Calculations on IrInGa2 in Cmcm with r2SCAN yield a Drude plasma frequency of 4.55 eV, a r.m.s. Fermi speed of 6.95 ×10⁵ m/s, a figure of merit ρ0λ of 17.7 ×10⁻¹⁶ Ω m², an ωp,min of 3.02 eV, a Drude plasma energy (maximum over directions) of 5.22 eV and a resistivity–mean free path product along the best axis of 13.6 ×10⁻¹⁶ Ω m².